At the PBEsol level, the V-Cr compound V7Cr (I4/mmm, #139) shows a volume of 12.7 Å³ per atom.

According to PBEsol, TaTiWMo (P4mm) has an elastic constant C13 of 174.3 GPa, an elastic constant C33 of 311.4 GPa, an elastic constant C44 of 34.44 GPa, a Drude plasma energy (mean over directions) of 7.682 eV, a Drude plasma energy (in the basal plane) of 7.652 eV and a Drude plasma energy (along c) of 7.741 eV.

At the MACE-MPA-0 (machine-learned potential) level, BeCdZn2S4 (R3m) shows a formation energy of -0.76 eV per atom.

At the M11 level, sodium iridium selenide (NaIrSe2) (R3m, #160) shows a calculated smallest direct gap of 6.104 eV.

At the LDA level, MgGa2GeN4 (I-42m, #121) shows a calculated band gap of 2.16 eV.

According to PET-OMat-S (machine-learned potential), SrNiC (P42/mmc) has a volume of 18.2 Å³ per atom.

At the PBEsol+SOC level, antiperovskite Lu3AlC (Pm-3m) shows a density of states within about 0.2 eV of the Fermi level of 0.227 states/eV per atom.

At the HSE06 level, Sr2AuAl (R3m) shows a calculated band gap of 0.00 eV.

At the r²SCAN level, SrCuAsF (P4/nmm, #129) shows a volume of 18.1 Å³ per atom.

According to MACE-MPA-0 (machine-learned potential), the Nb-Ru compound NbRu3 (P63/mmc, #194) has a formation energy of -0.15 eV per atom.

At the HSE06 level, La2Ni3Ge (P-6m2) shows a formation energy of -0.50 eV per atom.

According to PBEsol, CdZr2N (R-3m) (on the lattice of MgZr2N) has a density of states within about 0.2 eV of the Fermi level of 0.655 states/eV per atom, a mean Fermi velocity of 3.619 10⁵ m/s, a Drude plasma energy (mean over directions) of 4.100 eV, a Drude plasma energy (in the basal plane) of 4.313 eV, a Drude plasma energy (along c) of 3.638 eV and a resistivity times mean free path, ρλ (mean over directions) of 12.80 10⁻¹⁶ Ω m².

At the HSE06 level, the Ti-Mo-Pt compound Ti2MoPt (P4/mmm, #123) shows a density of states within about 0.4 eV of the Fermi level of 0.490 states/eV per atom and a highest zone-centre vibration of the computed cell of 328.5 cm⁻¹.

According to HSE06, TaGaSeCl4 (C2, #5) (-3% uniaxial strain along [100]) has a calculated band gap of 2.44 eV.

At the PBEsol+DMFT level, yttrium manganese gallium carbide (YMn2Ga2C) (P4/mmm, #123) (-2% uniaxial strain along [100]) shows a largest lasting moment of a d shell in the paramagnet of 1.419 μB, a largest instantaneous moment of a d shell of 2.368 μB and a mass enhancement of the quasiparticles of 2.743.

At the PET-OMAD-S+D3(BJ) (machine-learned potential) level, XeF2 (I4/mmm) (at 6 GPa) (remark: without LO-TO splitting) shows a highest zone-center phonon of 492 cm⁻¹.

At the LDA level, Ba3BSbO3 (P63/mmc, #194) (remark: doubtful: it includes the strain energy of another functional's geometry) shows a formation energy of -2.54 eV per atom.

At the PBEsol level, scandium nickel silicide (ScNi2Si) (P63/mmc, #194) shows an elastic constant C33 of 212.9 GPa, an elastic constant C44 of 69.00 GPa, a Poisson's ratio (Hill average) of 0.282, a longitudinal speed of sound in a polycrystal of 6.582 km/s, a transverse speed of sound in a polycrystal of 3.628 km/s and an elastic Debye temperature of 506.8 K.

At the HISS level, BaIrNiCu (R3m) shows a calculated band gap of 0.00 eV.

According to r²SCAN, HfSnTe4 (I-4) has a lowest optical phonon at the zone centre (negative if imaginary) of 33.86 cm⁻¹.

At the PET-MAD-S 1.6+D3(BJ) (machine-learned potential) level, hafnium ruthenium iodide (HfRuI6) (P-31m, #162) shows a bulk modulus of 16 GPa.

According to r²SCAN+D3(BJ), tantalum selenide (TaSe2) (P-6m2, #187) (-3% biaxial strain in the (0001) plane, other dimensions held) (remark: without LO-TO splitting) has a highest zone-center phonon of 287 cm⁻¹.

According to rev-vdW-DF2, TaSi2CGe2 (Imm2, #44) (remark: doubtful: it includes the strain energy of another functional's geometry) has a formation energy of 0.29 eV per atom.

At the r²SCAN level, RhPTe (P213, #198) shows a volume of 18.6 Å³ per atom.